crystal  space group  theory  remark  energy of mixing from Ba5Ga and Ba5In in the P4/mmm structure [meV/atom]
Ba10InGa  I4/mmm  DFT-LDA  doubtful: it includes the strain energy of another functional's geometry  4.425